PtS (P42/m), Ir substituting for Pt (site 1 of 3), 1 in 16
functional: DFT-LDA
remark: doubtful: the moment doesn't fit the electron count, so bands are partly filled on this k-mesh
total spin magnetic moment of the cell: 0.596 μ_B
maximum site-projected spin moment: 0.316 μ_B